- Zn-doped monoclinic Hf0.5Zr0.5O2 (P21/c) with Zn on 6.25% of cation sites and charge-compensating vacancies on 3.12% of O sites, fully relaxed, single Hf15Zr15Zn2O62 SQS: DFT-PBEsol (remark: not checked against measurements) ΔE vs. Pca2_1 -51.5 meV per formula unit
- P21/c Hf0.5Zr0.5O2 co-doped with 6.25% Gd and 3.12% Ge on the cation sublattice, charge-compensated by vacancies on 1.56% of O sites, fully relaxed, single Zr15Hf14Gd2GeO63 SQS: DFT (LDA) (remark: not checked against measurements) ΔE vs. Pca2_1 -28.1 meV per formula unit
- ZrO2 in the tetragonal P42/nmc structure with Ca replacing 3.12% of the cations, charge-balanced by vacancies on 1.56% of the O sites, fully relaxed, single Zr31CaO63 SQS: DFT (LDA) (remark: the same calculation in r2SCAN+rVV10 missed its lab check) ΔE vs. Pca2_1 -4.3 meV per formula unit
- antipolar orthorhombic (Pbca) ZrO2 doped with 18.8 cat.% Er, charge-compensated by oxygen vacancies on 4.69% of the O sites, fully relaxed, single Zr26Er6O61 SQS: r²SCAN+rVV10 (remark: not checked against measurements; the polar phase is strongly distorted; a more distorted form of the stress-free polar phase is lower; the antipolar phase is strongly distorted; a more distorted form of the stress-free antipolar phase is lower) ΔE vs. Pca2_1 -9.3 meV per formula unit
- In/Ta co-doped tetragonal HfO2 (P42/nmc) with 6.25% In and 6.25% Ta on the cation sites, fully relaxed, single Hf28In2Ta2O64 SQS: DFT (LDA) (remark: the same calculation in r2SCAN+rVV10 missed its lab check) ΔE vs. Pca2_1 67.7 meV per formula unit
- antipolar o-ZrO2 (Pbca) with uncompensated V_O on 4.69% of O sites, σ = 0, Zr32O61 supercell: r²SCAN+rVV10 (remark: not checked against measurements) ΔE vs. Pca2_1 -17.7 meV per formula unit
- Hf0.5Zr0.5O2 in the tetragonal P42/nmc structure with Sr replacing 6.25% of the cations, charge-balanced by vacancies on 3.12% of the O sites, fully relaxed, single Hf15Zr15Sr2O62 SQS: HSE06 on r²SCAN+rVV10 geometries (remark: the same calculation in r2SCAN+rVV10 missed its lab check; the tetragonal cell is distorted, and is tetragonal only on average) ΔE vs. Pca2_1 -22.3 meV per formula unit
- Sr-doped monoclinic ZrO2 (P21/c) with Sr on 6.25% of cation sites and charge-compensating vacancies on 3.12% of O sites, fully relaxed, single Zr30Sr2O62 SQS: DFT-PBEsol (remark: not checked against measurements) ΔE vs. Pca2_1 -17.2 meV per formula unit
- P21/c monoclinic phase of ZrO2 with Lu dopants on 12.5% of cation sites and Nb co-dopants on 12.5%, fully relaxed, single Zr24Lu4Nb4O64 SQS: HSE06 on r²SCAN+rVV10 geometries (remark: not checked against measurements) ΔE vs. Pca2_1 -47.1 meV per formula unit
- antipolar orthorhombic (Pbca) HfO2 doped with 3.12 cat.% Cd, charge-compensated by oxygen vacancies on 1.56% of the O sites, fully relaxed, single Hf31CdO63 SQS: HSE06 on r²SCAN+rVV10 geometries (remark: not checked against measurements) ΔE vs. Pca2_1 -12.2 meV per formula unit
- tetragonal (P42/nmc) HfO2 with Ga on 12.5% of the cation sites and Ta on 12.5% of the cation sites, stress-free, one quasi-random Hf24Ga4Ta4O64 cell: DFT-PBEsol (remark: the same calculation in r2SCAN+rVV10 missed its lab check; the tetragonal cell is distorted, and is tetragonal only on average) ΔE vs. Pca2_1 4.1 meV per formula unit
- tetragonal (P42/nmc) ZrO2 with Sn on 3.12% of the cation sites and uncompensated vacancies on 3.12% of the O sites, stress-free, one quasi-random Zr31SnO62 cell: DFT-PBEsol (remark: the same calculation in r2SCAN+rVV10 missed its lab check) ΔE vs. Pca2_1 4.5 meV per formula unit
- Cd-doped monoclinic Hf0.5Zr0.5O2 (P21/c) with Cd on 9.38% of cation sites and charge-compensating vacancies on 4.69% of O sites, fully relaxed, single Zr15Hf14Cd3O61 SQS: HSE06 on r²SCAN+rVV10 geometries (remark: not checked against measurements; the polar phase is strongly distorted; a more distorted form of the stress-free polar phase is lower) ΔE vs. Pca2_1 -50.4 meV per formula unit
- titanium-doped ZrO2, monoclinic P21/c polymorph, 25% cation-site doping, fully relaxed, single Zr24Ti8O64 SQS: r²SCAN+rVV10 (remark: not checked against measurements) ΔE vs. Pca2_1 -51.1 meV per formula unit
- tetragonal (P42/nmc) HfO2 with Si on 12.5% of the cation sites, with the dopants filling adjacent cation planes in turn, normal to the polar phase's a axis, stress-free, Hf28Si4O64 cell: DFT (LDA) (remark: the same calculation in r2SCAN+rVV10 missed its lab check; the tetragonal cell is distorted, and is tetragonal only on average) ΔE vs. Pca2_1 -13.6 meV per formula unit
- germanium-doped ZrO2 in the monoclinic P21/c structure (12.5% of cation sites, layer-by-layer filling of adjoining cation planes perpendicular to the ferroelectric phase's a axis), σ = 0, Zr28Ge4O64 supercell: r²SCAN+rVV10 (remark: not checked against measurements) ΔE vs. Pca2_1 -16.8 meV per formula unit
- antipolar orthorhombic (Pbca) ZrO2 where Sn occupies 6.25% of the cation sites and uncompensated vacancies occupy 3.12% of the O sites, fully relaxed, single Zr30Sn2O62 SQS: HSE06 on r²SCAN+rVV10 geometries (remark: not checked against measurements) ΔE vs. Pca2_1 0.1 meV per formula unit
- P21/c monoclinic phase of Hf0.5Zr0.5O2 with Ga dopants on 12.5% of cation sites and Ta co-dopants on 12.5%, fully relaxed, single Hf12Zr12Ga4Ta4O64 SQS: DFT (LDA) (remark: not checked against measurements) ΔE vs. Pca2_1 -47.0 meV per formula unit
- HfO2 in the monoclinic P21/c phase, La substituting on 3.12% of cation sites and F on 1.56% of anion sites, fully relaxed, single Hf31LaO63F SQS: DFT-PBEsol (remark: not checked against measurements) ΔE vs. Pca2_1 -52.1 meV per formula unit
- P21/c monoclinic phase of HfO2 with Gd dopants on 6.25% of cation sites and Ta co-dopants on 6.25%, fully relaxed, single Hf28Gd2Ta2O64 SQS: DFT-r2SCAN (remark: not checked against measurements) ΔE vs. Pca2_1 -51.0 meV per formula unit
- antipolar orthorhombic (Pbca) Hf0.5Zr0.5O2 doped with 6.25 cat.% Er, charge-compensated by oxygen vacancies on 1.56% of the O sites, fully relaxed, single Hf15Zr15Er2O63 SQS: DFT-PBEsol (remark: not checked against measurements) ΔE vs. Pca2_1 -10.4 meV per formula unit
- ZrO2 in the antipolar Pbca structure, dual-substituted on the cation sublattice with 9.38% Al and 9.38% V, fully relaxed, single Zr26Al3V3O64 SQS: DFT-r2SCAN (remark: not checked against measurements; the polar phase is strongly distorted) ΔE vs. Pca2_1 50.9 meV per formula unit
- Y/Ta co-doped tetragonal HfO2 (P42/nmc) with 3.12% Y and 3.12% Ta on the cation sites, fully relaxed, single Hf30YTaO64 SQS: DFT (LDA) (remark: the same calculation in r2SCAN+rVV10 missed its lab check) ΔE vs. Pca2_1 60.8 meV per formula unit
- P21/c ZrO2 co-doped with 6.25% Gd and 3.12% Ti on the cation sublattice, charge-compensated by vacancies on 1.56% of O sites, fully relaxed, single Zr29Gd2TiO63 SQS: DFT (LDA) (remark: not checked against measurements) ΔE vs. Pca2_1 -32.9 meV per formula unit